Computed values

Formula; Case; Theory; Remark; Shortest O-Ga bond length between adsorbate and surface [Å]; Length of the shortest O-H···F H-bond, measured from the adsorbate H atom to the acceptor [Å]; Largest adsorption-induced change in C-O bond length [Å]; Largest adsorption-induced change in O-H bond length [Å]; Largest adsorption-induced change in C-H bond length [Å]
EtOH adsorbed on GaN(0001), with three F for every four top Ga atoms; coverage 0.95 per nm², intact; r²SCAN+rVV10; "the slab has an unscreened polarization field; a bond of the surface opens"; 1.91; 1.62; 0.053; 0.034; -0.014